Computed values

Crystal	Symmetry	Case	Method	Remark	Result
Cl/CoSi2(111) (adatom, Si-terminated surface, preadsorbed CH2CHCH2 at 6.3 nm⁻²)	-	1.12 nm² cell	r2SCAN+rVV10//rev-vdW-DF2	the same calculation in rev-vdW-DF2 missed its lab check on clean surfaces; the surface itself rearranges; the layer rearranges into a higher form than its reference, and a lower one may exist; the search may have missed a lower arrangement of the layer	adsorption energy ΔE_ads (exothermic negative) -3.16 eV; change in adsorption energy relative to the clean surface (positive = weaker binding) 0.21 eV
wurtzite GaN	P63mc	B on Ga's site next to interstitial H, charge +1, Cs symmetry, local vibrational mode: the 8th highest of 13, mostly of atoms other than the defect's H and B, in a phonon gap	r²SCAN	its lab check passed, but had no case like this	H→D isotope shift of the defect's harmonic vibrational frequency -7.9 1/cm; ratio of harmonic wavenumbers before and after replacing the H atom in the defect with deuterium 1.016; ¹¹B→¹⁰B isotope shift of the harmonic frequency for the defect's B atom 0.7 1/cm; ν_harm(¹⁵N) − ν_harm(¹⁴N) for substitution of one N at a distance of 1.01 Å from the defect H -5.3 1/cm
the reaction Al(MeCp)I2* → AlI2* + (MeCp)* on Al/Sc-terminated Al3Sc(111)	-	-	harmonic transition-state theory on optB88-vdW//rev-vdW-DF2	the same calculation in rev-vdW-DF2 missed its lab check on barriers	log10(kf/s⁻¹) at 200 °C 10.3; log10(kf/s⁻¹) at 300 °C 10.6; log10(kf/s⁻¹) at 400 °C 10.9; log10 of the reverse rate constant in s⁻¹ at 300 °C, per site at unit coverages 8.3; log10 of the fraction of gas-phase collisions with the surface that lead to reaction at 300 °C 0.0
low-density amorphous structure of InGaZnO4 at 5.53 grams per cubic centimetre	-	Zn atom (bonded to 4 O; 2.50 Å from the defect) at interstitial H (charge +1; as a hydroxyl; nearest metals Zn at 2.5 Å, Ga at 2.5 Å, Zn at 2.5 Å, Ga at 2.7 Å and Zn at 3.0 Å)	r²SCAN	such values missed their lab check; a learned potential made the glass; the sign means little, as η is near 1	⁶⁷Zn C_Q 26.2 MHz; EFG tensor asymmetry 0.95
reaction Ru(EtCp)2* + O* → Ru(cyclo[C(CH2CH2)CHCHCHCH])(EtCp)* + OH* on Ru(10-11)	-	-	RPBE//rev-vdW-DF2	this method puts whole depositions too far uphill	ΔE_rxn (species adsorbed separately) -0.91 eV
a stack of pseudomorphic Ge on Si0.25Ge0.75(001)	-	interface 2	r²SCAN	not checked against measurements	conduction band offset (CBM of Si0.25Ge0.75 less that of Ge) -0.06 eV
hydroxylated m-HfO2(-111) with terminal and bridging OH coverages of 2.3 and 2.3 nm⁻²	-	surface Hf atom (bonded to 6 O, and to N of the adsorbate; 1.9 Å below the adsorbate-free surface's top heavy atom) beside intact adsorbed aniline, coverage 0.76 per nm²	r2SCAN ΔSCF on r2SCAN+rVV10 geometries	its lab check passed, but had no case like this; less sure for a transition metal in a compound	Hf 4f7/2 core-level shift with respect to the substrate line -0.29 eV; initial-state contribution to the Hf 4f7/2 core-level shift relative to the substrate peak -0.32 eV; ΔBE_final(Hf 4f7/2) vs. substrate peak 0.03 eV
amorphous Si46N32C26H28 (SiCN:H, [H] = 21 at.%)	-	one N2 molecule, at one cell's bottleneck, in a ring of 9 Si, 4 C and 5 N atoms, centred 1.38 Å from the nearest atom of the undisturbed glass, closest contact N to H 1.92 Å, at the transition state	r2SCAN+rVV10	the glass is a bond-switching model; for the intact gas, which may also react with the glass	highest harmonic vibrational wavenumber of the guest in the rigid glass 2460 1/cm; ω_harm of the guest (2nd highest mode, fixed host) 370 1/cm; 3rd highest harmonic eigenfrequency of the guest with the glass immobilised 280 1/cm; 4th highest harmonic frequency of the guest (host atoms fixed) 230 1/cm; 5th highest harmonic frequency of the guest (host atoms fixed) 190 1/cm
molybdenum monophosphide	P-6m2, #187	free-standing (0001) nanofilm (thickness 0.8 nm), 5 atomic layers, both faces Mo-terminated, with 5.5 N atoms/nm² adsorbed in an ordered layer on the top face, 300 K, current along [11-20]	PBEsol + non-self-consistent spin-orbit coupling on rescaled r2SCAN geometries	not checked against measurements; for the clean film: functionals differ widely on its moments	ballistic conductance ratio G/G_clean (same crystallographic direction) 0.424
La–Gd co-doped polar o-phase HfO2 (Pca2_1) with La on 6.25% and Gd on 6.25% of cation sites, compensated by vacancies on 3.12% of O sites	-	stress-free, one quasi-random Hf28La2Gd2O62 cell	HSE	the polar phase is strongly distorted	one third of the trace of the static dielectric tensor at fixed strain 23.1; low-frequency dielectric constant along [100], the long axis, at constant strain 19.6; εb at fixed strain (static) 23.6; ε33^S (static, polar axis c) 26.0
P diffusion within the Σ5 symmetric tilt grain boundary with (310) boundary plane and [001] tilt axis in fcc Cu	-	-	GGA-PBEsol	the same calculation in r2SCAN missed its lab check; may depend on the cell's width	diffusion barrier of the P interstitial or interstitialcy along [1-30] 1.45 eV
amorphous Ga-Zn-O with Ga:Zn = 5:1	-	H atom (of a hydroxyl; nearest O at 0.983 and 1.78 Å; its O has Ga at 1.86 Å (which has 4 O), Ga at 1.90 Å (5 O)) at interstitial H (charge +1; as a hydroxyl; nearest metals Ga at 2.4 Å, Ga at 2.6 Å, Ga at 2.6 Å, Ga at 2.8 Å and Ga at 3.4 Å)	LAK on r2SCAN geometries	such values missed their lab check, which had only other elements; a learned potential made the glass; includes a lasting rearrangement of the glass	²H quadrupole coupling C_Q (eQV_zz/h) 0.238 MHz; EFG tensor asymmetry 0.11
the gas-phase dissociative electron attachment e⁻ + Te(iPr) → Te + iPr⁻	-	-	B2GP-PLYP-D3(BJ)//ωB97X-D3(BJ)	not checked against measurements; a structure keeps a stray imaginary mode	reaction threshold energy from thermochemistry at 0 K 2.39 eV
Cl-covered Si(001)-2×1 with rebonded SB steps	-	reaction GeH4(g) + Cl* → H* + GeH3Cl(g) (exchange with a surface group; the two bonds swap partners) at a surface Si atom that is rebonded to a step, 4.73 nm² cell	ωB97M-V//r2SCAN+rVV10	not checked against measurements	binding energy before reaction (negative if bound) -0.34 eV; energy of reaction between isolated reactants and isolated products 0.22 eV; energy of the adsorbed products relative to the separated reactants, before desorption -0.09 eV; energy needed to release the adsorbed product into the gas phase 0.31 eV
amorphous oxide with a metal composition of In:Ga:Zn = 2:2:1	-	nearest metal to an H on metal at interstitial H (charge -1)	r²SCAN	such values missed their lab check; a learned potential made the glass; some sites include a lasting rearrangement of the glass; most sites probably have a lower form	maximum absolute ⁷¹Ga quadrupolar coupling constant C_Q among 10 sites where that atom is Ga 29.2 MHz; standard deviation (1σ) of the magnitude of the ⁷¹Ga quadrupolar coupling constant C_Q over 10 sites where that atom is Ga 6.0 MHz; size of the quadrupole coupling C_Q of ⁷¹Ga (mean over the 3 sites where it's bonded to 3 O and 1 H) 19.7 MHz; size of the quadrupole coupling C_Q of ⁷¹Ga (mean over the 6 sites where it's bonded to 4 O and 1 H) 18.2 MHz
CH2CNCH* → CHCNCH* + H* on Ir(111)	-	-	r2SCAN+rVV10//rev-vdW-DF2	the same calculation in rev-vdW-DF2 missed its lab check	energy barrier for the surface reaction from the adsorbed initial state 0.30 eV
ZrO2	Pca21	Cu on Zr's site	HSE	this method missed its lab check on levels	ZPL (h⁺ capture at q = -3) 3.86 eV; Franck–Condon relaxation energy on hole trapping by the -3 charge state 1.59 eV; mean phonon energy ħω for hole capture at q = -3 50 meV; lower bound on the HR factor for hole capture at charge -3 31.9; classical hole capture barrier from the configuration coordinate diagram (initial charge -3) 0.81 eV; Eem (radiative h⁺ capture, initial charge -3) 2.27 eV
homogeneous gas reaction in which MoO2F2 and SiH2Cl2 swap ligands to yield MoO2ClF and SiH2ClF	-	-	transition-state theory with Eckart tunneling on PW6B95-D3(BJ)//ωB97X-D3(BJ)	not checked against measurements	log₁₀[k∞(100 °C)/(cm³ molec⁻¹ s⁻¹)] -21.2; log₁₀[k∞(200 °C)/(cm³ molec⁻¹ s⁻¹)] -19.9; log₁₀[k∞(300 °C)/(cm³ molec⁻¹ s⁻¹)] -19.0; log₁₀[k∞(400 °C)/(cm³ molec⁻¹ s⁻¹)] -18.3
bare Co(0001)	-	reaction Hf(NMe2)4 → Hf(NMe2)3* + NMe2* (Hf(NMe2)4 = tetrakis(dimethylamido)hafnium) at a full inhibitor layer of 3-hexyne (bound by hexyne → C6H9* + ½ H2; 3.4 per nm²), less one molecule per cell,, 1.47 nm² cell	rev-vdW-DF2//r2SCAN+rVV10	not checked against measurements; from a constrained structure, not a true saddle	transition-state energy relative to the separated reactants 1.46 eV; activation barrier from the adsorbed state 2.17 eV
reaction Ta(CH3NCH2)(N(CH3)2)4* → Ta(N(CH3)2)4* + CH3NCH2* on Al-terminated Al3Ta(110)	-	-	harmonic transition-state theory on RPBE//rev-vdW-DF2	-	log10(kf/s⁻¹) at 200 °C 9.3; log10(kf/s⁻¹) at 300 °C 10.2; log10(kf/s⁻¹) at 400 °C 10.8; log10 of the reverse rate constant in s⁻¹ at 300 °C, per site at unit coverages 11.2
gas-phase reaction HfCp(OtBu)3 → HfCp(OH)(OtBu)2 + Me2C=CH2	-	-	r2SCAN-D4//PBE0-D3(BJ)	not checked against measurements	heat of reaction at 298 K (ΔH, negative if exothermic) 74.0 kJ/mol
Cu(111) (clean) vs. a-Al2O3 (7.2 OH nm⁻²)	-	initial uptake of HfCl4 after the inhibitor acetic acid (100 Pa; a layer with a one-molecule gap in each cell wherever it stays), precursor at 10 Pa	transition-state theory on r2SCAN+rVV10 (no better than guessing on published processes)	this method missed its lab check on sticking probabilities; first steps on ideal surfaces, not a film's selectivity; one patch of a glass that a learned potential made; the slab has a lower form; this approach missed its lab check on selectivity; uptake on Al2O3 is rough; uptake on Cu(111) is rough	log10 of the ratio of the uptake rate on Cu(111) to that on Al2O3 at 150 °C 0.0
beta-trisilicon tetranitride	P63/m, #176	Ge_Si–V_N pair, on the N site with 3 Si neighbours at a mean 1.73 Å, net spin 1 μB at charge 0 and 0 μB at charge -1, in a metastable form at charge -1	r2SCAN + one-dimensional multiphonon theory with HSE06 coupling	depends on where the coupling is taken; such values missed their lab check badly, and real capture can be far faster	direct multiphonon electron capture cross-section at room temperature, charge state 0 1.8e-20 cm²
amorphous SiO2 with 4.1×10¹⁴ OH/cm²	-	MoCl5 adsorbed on a full inhibitor layer of bis(dimethylamino)dimethylsilane (bound by SiMe2(NMe2)2 + H* → SiC4H12N* + C2H7N; 2.1 per nm²), less one molecule per cell,, 1.45 nm² cell	r2SCAN+rVV10	not checked against measurements; a better pose may have been missed; one patch of a glass that a learned potential made; the reference layer relaxed to a lower form; the slab has a lower form	molecular E_ads, negative for exothermic adsorption -0.81 eV